{"compound": "Sr3HfSn2O9", "space_group": "Cmmm", "method": "DFT (PBEsol)", "computed band gap [eV]": 2.57}
{"compound": "cubic YZrNi₄", "space_group": "#216", "system": "at 15 GPa", "method": "PET-OMat-S (machine-learned potential)", "mean atomic volume [Å^3/atom]": 13.4}
{"compound": "Zn7S4Se3", "space_group": "R3m", "system": "+1.6% biaxial strain in the (0001) plane, other dimensions held", "method": "Stillinger-Weber (force field)", "strain energy [meV per atom]": 6.176, "mean in-plane stress σ_∥ (positive = tensile) [GPa]": 2.830}
{"compound": "CuO", "system": "2D form, on the lattice of SnO", "method": "MS2", "N(E) within ~0.4 eV of E_F [states/eV per atom]": 0.420}